{"compound": "CoLaAs2", "space_group": "I4/mmm", "method": "DFT-HSE06", "remark": "doubtful: the run may have ended in a false, metastable or unconverged electronic or spin state", "density of states within about 0.4 eV of the Fermi energy [states/eV per atom]": 0.333, "spin polarization ratio near the Fermi energy [%]": -7.70, "maximum site-projected spin moment [Bohr magnetons]": 1.835}
{"compound": "RuZnSn4", "space_group": "I4/mcm", "method": "HISS", "remark": "doubtful: the k-mesh, or the interpolation on it, may be too coarse", "density of states within about 0.4 eV of the Fermi energy [states/eV per atom]": 0.186}
{"compound": "Ga2YSb", "space_group": "P4/mmm", "system": "Al substitutional on Sb (Al(Sb)), 1 in 8", "method": "DFT (LDA)", "density of states within about 0.4 eV of the Fermi energy [states/eV per atom]": 0.399}
{"compound": "SnGe3", "space_group": "R-3m", "system": "neutral Ge-on-Sn antisite (Ge(Sn)), 32-atom cell", "method": "AM05", "density of states within about 0.4 eV of the Fermi energy [states/eV per atom]": 0.068}
{"compound": "Ir2W2PO9", "space_group": "Cm", "system": "far pair", "method": "optB88-vdW", "density of states within about 0.4 eV of the Fermi energy [states/eV per atom]": 0.350}
{"compound": "InZnPd2", "space_group": "P4/mmm", "method": "r2SCAN+SOC", "density of states within about 0.4 eV of the Fermi energy [states/eV per atom]": 0.368}
{"compound": "Sr2MgZn", "space_group": "Fm-3m", "system": "Ag substituting for Mg, 1 in 8", "method": "DFT-PBEsol", "density of states within about 0.4 eV of the Fermi energy [states/eV per atom]": 0.782}
{"compound": "PtPd8CuFe", "space_group": "Cm", "method": "AM05", "density of states within about 0.4 eV of the Fermi energy [states/eV per atom]": 1.136, "spin polarization ratio near the Fermi energy [%]": -12.25, "maximum site-projected spin moment [Bohr magnetons]": 3.275}